Simulation summary

crystal; space group; theory; result
monoclinic Ag2Al2SeS3; C2; r²SCAN; elastic constant (C46) -4.7 GPa
ZnGeTeO6; P312; r²SCAN; "elastic constant (C11) 335 GPa; elastic constant (C12) 156 GPa; elastic constant (C13) 74.7 GPa; elastic constant (C33) 192 GPa; elastic constant (C44) 44.1 GPa; elastic constant (C15) 12.4 GPa"
monoclinic AgMgP2O7; C2; r²SCAN and HSE06; "elastic constant (C11) 180 GPa; elastic constant (C12) 54.3 GPa; elastic constant (C13) 78.2 GPa; elastic constant (C22) 211 GPa; elastic constant (C23) 110 GPa; elastic constant (C33) 190 GPa"
benitoite-type BaTiSi3O9; -; r²SCAN; "elastic constant (C11) 196 GPa; elastic constant (C12) 69.3 GPa; elastic constant (C13) 84.0 GPa; elastic constant (C33) 223 GPa; elastic constant (C44) 59.4 GPa"
SnSbBS4; P21; r²SCAN+rVV10 and r²SCAN; elastic constant (C46) 1.0 GPa
Nowotny–Juza lithium zinc arsenide; -; r²SCAN; "elastic constant (C11) 115 GPa; elastic constant (C12) 34.2 GPa; elastic constant (C44) 51.7 GPa"
monoclinic SbBO3; Cc; r²SCAN+rVV10 and r²SCAN; "elastic constant (C44) 20.0 GPa; elastic constant (C55) 26.6 GPa; elastic constant (C66) 29.6 GPa; elastic constant (C15) -10.0 GPa; elastic constant (C25) -1.1 GPa; elastic constant (C35) 2.5 GPa"
monoclinic PZT 50/50 (Pb2ZrTiO6); Cm; r²SCAN; "elastic constant (C44) 72.7 GPa; elastic constant (C55) 64.4 GPa; elastic constant (C66) 10.5 GPa; elastic constant (C15) -6.0 GPa; elastic constant (C25) 8.8 GPa; elastic constant (C35) 23.7 GPa"
monoclinic Bi(HSeO3)(SeO3); Cc; r²SCAN+rVV10 and r²SCAN; "elastic constant (C44) 11.2 GPa; elastic constant (C55) 30.8 GPa; elastic constant (C66) 12.7 GPa; elastic constant (C15) 12.5 GPa; elastic constant (C25) -1.2 GPa; elastic constant (C35) 10.6 GPa"
monoclinic Mg2HgTe3; Cc; r²SCAN+rVV10 and r²SCAN; "elastic constant (C11) 60.5 GPa; elastic constant (C12) 30.9 GPa; elastic constant (C13) 27.6 GPa; elastic constant (C22) 60.7 GPa; elastic constant (C23) 27.7 GPa; elastic constant (C33) 65.3 GPa"
tetragonal RhNbO4; I4_1md; r²SCAN; "elastic constant (C11) 498 GPa; elastic constant (C12) 33.2 GPa; elastic constant (C13) 186 GPa; elastic constant (C33) 367 GPa; elastic constant (C44) 90.4 GPa; elastic constant (C66) 31.9 GPa"
Ca4Bi6O13; Amm2; r²SCAN; "elastic constant (C44) 32.7 GPa; elastic constant (C55) 30.0 GPa; elastic constant (C66) 14.3 GPa"
trigonal La3Ga5ZrO14; P321; r²SCAN; "elastic constant (C11) 183 GPa; elastic constant (C12) 101 GPa; elastic constant (C13) 100 GPa; elastic constant (C33) 254 GPa; elastic constant (C44) 49.1 GPa; elastic constant (C14) -7.0 GPa"
Ba2Si5N8; Pmn21; r²SCAN; "elastic constant (C44) 113 GPa; elastic constant (C55) 105 GPa; elastic constant (C66) 91.5 GPa"
monoclinic Sr6Sc2Al4O15; C2; r²SCAN; "elastic constant (C11) 191 GPa; elastic constant (C12) 59.4 GPa; elastic constant (C13) 91.6 GPa; elastic constant (C22) 219 GPa; elastic constant (C23) 67.6 GPa; elastic constant (C33) 202 GPa"
orthorhombic Bi4Se3S3; Pmc2_1; r²SCAN+rVV10 and r²SCAN; "elastic constant (C44) 23.8 GPa; elastic constant (C55) 5.4 GPa; elastic constant (C66) 33.3 GPa"